According to r²SCAN, the (100) facet of Zr3Nb2N5 (C2/m, no. 12) (film 13.8 angstroms in thickness) has a surface energy γ of 2.5 J/m2.